Within r²SCAN, Li5Pt3Sb3 in I-4m2 (anion: Sb) is found to have an energy of hydrolysis to SbH3 of -0.60 eV per H₂O.